Computed values

Within transition-state theory on HSE06-D3(BJ)//r²SCAN+rVV10 with a ωB97M-V cluster correction, the etch step (*Si)(*SiH)2SiH + NF2(g) → (*Si)(*SiH)2Si• + NHF2(g) (NF2• taking H) on H/Si(110) at a coverage of one H on every top-layer Si atom (simulation cell of 1.25 nm²) (remark: r2SCAN+rVV10 missed its lab check on barriers; semilocal DFT tends to lower or remove radicals' barriers) is found to have a log base 10 of the number of barrier crossings per second per open site from the gas at 25 °C and 1 Torr of -7.3, a log base 10 of the number of barrier crossings per second per open site from the gas at 250 °C and 1 Torr of -3.0, a log base 10 of the number of barrier crossings per second per open site from the gas at 600 °C and 1 Torr of -0.5 and a log10 of the forward rate constant (s⁻¹) at 25 °C, starting from the adsorbed reactant of 1.1.
An O atom (bonded to 2 In and 2 Zn; to 2 In and 3 Zn without the defect; 3.41 Å from the defect) at an O vacancy holding two H (charge 0; as two H on metals; the missing O was bonded to 2 In and 2 Zn; nearest metals In at 2.1 Å, Zn at 2.2 Å, Zn at 2.4 Å, In at 2.8 Å and Zn at 3.0 Å) in amorphous oxide of In and Zn in the atomic ratio 1:2 was studied in LAK on r²SCAN geometries (remark: such values missed their lab check; a learned potential made the glass; includes a lasting rearrangement of the glass), where its C_Q (e²qQ/h) of ¹⁷O equals 1.64 MHz.
a single Ta atom adsorbed at an A-type, square-microfaceted step of Al(111) was studied in r²SCAN+rVV10 (remark: this method missed its lab check on metal adatoms; the adatom is metastable, as it's lower once it enters or rearranges the surface), where its energy change on adsorbing a free atom at the step's foot (negative if bound) equals -6.014 eV.
A W<sub>Zr</sub> center in monoclinic zirconia (space group P2<sub>1</sub>/c) (charge +1, spin 1/2, about C1 symmetry, nucleus: Zr with 7 O at 2.04 to 2.27 Å, 3.33 Å from the atom with the most spin) was studied in r²SCAN on HSE06 geometries, where its atomic spin population (Voronoi partitioning) equals 0.002 electrons.
the gas-phase dissociative electron attachment e⁻ + AsH(OiPr)2 → As(OiPr)2⁻ + H was studied in PBE0-D3(BJ)//ωB97X-D3(BJ) (remark: not checked against measurements), where its thermochemical onset at 0 K equals 1.86 eV.
Within r2SCAN, an O atom (bonded to 1 In and 2 Ga; 3.63 Å from the defect) at interstitial H (charge -1; as a hydroxyl; nearest metals Ga at 2.6 Å, In at 2.7 Å, Ga at 2.8 Å, Ga at 2.9 Å and Ga at 3.2 Å) in amorphous oxide of In and Ga in the atomic ratio 1:5 (remark: not checked against measurements; a learned potential made the glass; metals trap two of the electrons, and in HSE06 such forms are almost never as stable as charge +1; includes a lasting rearrangement of the glass; without the cell's charged background, about 0.2 eV higher per unit of positive charge; with the core hole its sign may differ) is found to have an O 1s XPS binding energy shift (initial-state approximation) referenced to the mean of all O sites in the defect-free film of 0.30 eV and an initial-state O 1s core-level shift (CLS) from the same atom's binding energy in the pristine structure of 0.01 eV.
Within RPBE//rev-vdW-DF2, the reaction Si3H8* → SiH3SiH2* + SiH3* on Si-terminated IrSi(011) (axes b < a < c) precovered with 8.9 Cl per nm² (in-plane cell area 1.57 nm²) (remark: only an estimate, as no saddle converged) is found to have a reverse E<sub>a</sub> relative to isolated adsorbed products of 3.30 eV and an apparent activation energy relative to the gas-phase reactant of 3.08 eV.
Within RPBE, an isolated Au adatom on strained W(110) (in-plane ε<sub>xx</sub> = ε<sub>yy</sub> = −3%) (remark: the same calculation in r2SCAN+rVV10 missed its lab check on metal adatoms) is found to have an E<sub>ads</sub> (vs. isolated atom, negative = bound) of -3.116 eV.
Within r2SCAN, an interstitial H defect in the near-interface region of an Al<sub>2</sub>O<sub>3</sub>/4H-SiC(0001) stack (Al<sub>2</sub>O<sub>3</sub>/4H-SiC(000-1) C-face interface 2, 4.6 Å into the amorphous Al<sub>2</sub>O<sub>3</sub>, neighbours 1 O at q = +1 and 1 O at q = -1) (remark: one site in one model; includes a wider rearrangement of the stack; involves a charge that breaks a bond of the interface's own; the H stays a proton, with its electrons on the stack's own atoms; not converged with the cell's size; its depth differs with its charge; the same calculation in HSE06 missed its lab check) is found to have a thermodynamic charge-state transition energy (+1/-1) measured from the valence band top of 4H-SiC of 0.14 eV.
Interstitial Li at the Ga core of the Lomer edge dislocation in GaP (gallium phosphide) (space group F-43m) (Burgers vector 1/2⟨110⟩, line along ⟨110⟩, glide plane (001), core structure: 5/7 ring, one defect per 15.4 Å of line) was studied in r2SCAN (remark: this method missed its lab check in Si; includes the potential of a charged line, which depends on the cell; the crystal between the cell's cores is strongly sheared), where its defect–dislocation interaction energy, attraction counted as positive, Fermi energy 0.34 eV above the valence band edge equals 0.85 eV and its defect–dislocation interaction energy, attraction counted as positive, Fermi energy 1.14 eV above the valence band edge equals 0.85 eV.
the gas-phase silylation Hf(N(CH3)2)3Cp + Si2H6 → Hf(N(CH3)2)2(SiH3)Cp + SiH3N(CH3)2 was studied in PW6B95-D3(BJ)//ωB97X-D3(BJ) (remark: not checked against measurements), where its ΔH<sub>rxn</sub> at 298 K equals 22.9 kJ/mol.
The band of the bend of OH bonded to Ga and In (mixed with the bend of OH bonded to two Zn; the lower in wavenumber of 2 such; one mode per cell) at the reacting site before the step O-H* + HfCl4 → O-HfCl3* + HCl on a-InGaZnO<sub>4</sub> (6.9 OH/nm²) (in-plane cell area of 1.2 nm²) was studied in PBEsol (remark: not checked against measurements; one small patch, and a learned potential made the glass; rough, from few k-points), where its absolute IR intensity A per cell (E ∥ surface, both directions summed) equals 84 km/mol.
zinc blende Zn0.67Mg0.33O with La on 4.17% of the cation sites and compensating vacancies on 2.08% of the cation sites (stress-free, one quasi-random Zn29Mg16La2O48 cell) was studied in r²SCAN+rVV10, where its average effective coordination number of O equals 3.8 and its mean bond length of oxygen atoms equals 1.972 Å.
Within HSE06, O-vacancy defect near the interface between GeO<sub>2</sub> and Ge(111) (2.3 Å into a-GeO<sub>2</sub> from interface 1, 2 Ge neighbors (E<sub>F</sub> = E<sub>VBM</sub> of Ge, μ set by O<sub>2</sub> molecules)) (remark: one site in one model; not checked against measurements) is found to have a ΔH<sub>f</sub> (q = +2) of 4.31 eV, a ΔH<sub>f</sub> (q = +1) of 3.84 eV and a ΔH<sub>f</sub> (q = 0) of 2.94 eV.
Within G0W0@ωB97X-D3(BJ)//ωB97X-D3(BJ), gaseous InS (name: indium monosulfide) (remark: not checked against measurements) is found to have an electron binding energy of occupied level 7, numbered downward from the highest with degenerate levels taken together of 20.1 eV, an electron binding energy of occupied level 8, numbered downward from the highest with degenerate levels taken together of 25.3 eV and an electron binding energy of occupied level 9, numbered downward from the highest with degenerate levels taken together of 25.5 eV.
Within PBEsol, rock salt GaN with Mg on 16.7% of the cation sites and Sn on 16.7% of the cation sites (stress-free, one quasi-random Ga32Mg8Sn8N48 cell) (remark: not checked against measurements) is found to have a lattice constant a of 4.315 Å.
Within r2SCAN, an In atom (with a share of the trapped electrons; neighbours O at 2.13, 2.18, 2.29 and 2.38 Å; nearest metal In at 2.83 Å; 3.25 Å from the defect) at interstitial H (charge -1; as a hydroxyl; nearest metals In at 2.4 Å, Zn at 2.5 Å, In at 2.7 Å, In at 2.9 Å and In at 2.9 Å) in amorphous oxide of In and Zn in the atomic ratio 5:1 (remark: a learned potential made the glass; it may ionize in a larger cell; metals trap two of the electrons, and in HSE06 such forms are almost never as stable as charge +1) is found to have a number of s electrons gained within the atom's sphere on introducing the defect of 0.13.
Si<sub>2</sub>H<sub>6</sub>* → SiH<sub>3</sub>SiH<sub>2</sub>* + H* on CoSi<sub>2</sub>(111), Si-terminated, 1.8 PF<sub>3</sub> nm⁻² precoverage (in-plane cell area 1.12 nm²) was studied in harmonic transition-state theory on r²SCAN+rVV10//rev-vdW-DF2 (remark: the same calculation in rev-vdW-DF2 missed its lab check on clean surfaces' barriers; the barrier may be far too high, as the top wasn't joined to the reactant; no saddle, as the path falls straight to the products), where its decadic logarithm of the forward rate coefficient in s⁻¹ at 200 °C equals 10.6, its decadic logarithm of the forward rate coefficient in s⁻¹ at 300 °C equals 10.9 and its decadic logarithm of the forward rate coefficient in s⁻¹ at 400 °C equals 11.0.
Within PBE0-D3(BJ)//ωB97X-D3(BJ), the reactant complex of the gas-phase oxidative addition CuCp + H2O → CuHCp(OH) (singlet state) (remark: not checked against measurements) is found to have a ΔH_298 with respect to the isolated reactants of -78.2 kJ/mol.
a lone W ad-atom on Hf(0001) was studied in transition-state theory on r²SCAN+rVV10 with PBEsol's prefactor (remark: this method missed its lab check on barriers; functionals disagree on its spin; the slab's magnetism may be an artefact), where its hop frequency per pathway in the easiest direction at 25 °C equals 5.3e+10 s⁻¹.
An ordered monolayer of the carboxylic acid C12H24O3 (R-COOH → RCOO* + ½ H2, R = 11-hydroxyundecyl) on (111) face of bare nickel (4.81 × 10¹⁴ molecules/cm², 1 per cell) was studied in rev-vdW-DF2 (remark: this kind of calculation missed its lab check), where its ML thickness (top atom of uncoated substrate to top atom of film, leaving out H) equals 14.9 Å.
Within RPBE, Ni on the Co site at the CSL interface between Si-terminated CoSi<sub>2</sub>(111) and β-Si<sub>3</sub>N<sub>4</sub>(0001) (one solute per 0.49 nm² of interface, lattice-matched at 4:1 surface cells with a 0° twist, mismatch strain of -1.2% and -1.2% taken up by Si<sub>3</sub>N<sub>4</sub>) (remark: the same calculation in r2SCAN missed its lab check; an idealized interface, with no sites tried inside the Si3N4; depends on the coverage, as the cell is narrow; the fracture surfaces are metastable) is found to have a ΔW<sub>sep</sub> per solute atom (Rice-Wang), solute on the CoSi<sub>2</sub> fracture surface, negative for embrittlement of -0.03 eV.
Within PBEsol at r²SCAN's lattice, the Ge<sub>Ga</sub>-P<sub>N</sub> complex in wurtzite gallium nitride (charge +1, Cs symmetry, local vibrational mode: the 2nd highest of 3, in a phonon gap) (remark: its lab check passed, but had no case like this) is found to have a wave number within the harmonic approximation of 457 cm-1.
Within r²SCAN on r²SCAN+rVV10 geometries, the reaction Al-O + H2 → Al-H + H-O of one molecule with one Al-O bond in amorphous HfAl<sub>2</sub>O<sub>5</sub> network (one 1.73 Å bond screened for low product energy, nearest neighbours 4 O for the attacked Al and 3 Al for the leaving O, whose remaining bonds lie 116° and 125° from this one) (remark: not checked against measurements; a learned potential made the glass; the search is unsure in glasses with a metal) is found to have an initial-state energy (molecule next to the bond) referenced to the free gas and the bare glass of 0.60 eV.